Computed values

Formula & Space group & Method & Electronic DOS in a window of about ±0.2 eV centered on the Fermi energy [states/eV per atom] \\
\hline
SnIn4 & C2/m, No. 12 & PBE & 0.454 \\